DFT results

[DFT (r2SCAN)] Rb2PuAs2O6 (C2/m): sizes of spin moments (with spin-orbit coupling, Pu) = 3.40 μB, net spin moment (with spin-orbit coupling) = 3.85 μB per formula unit
[DFT (r2SCAN)] U₄TiO₄Se₄ (C2/m): sizes of spin moments (with spin-orbit coupling, Ti) = 0.74 μB, net spin moment (with spin-orbit coupling) = 11.53 μB per formula unit